First-principles data

compound	symmetry	functional	formation energy from the elements [eV/atom]
AgVCl6	R-3, #148	r2SCAN+rVV10	-1.1
KLiCd3O4	Cm, #8	r²SCAN	-1.4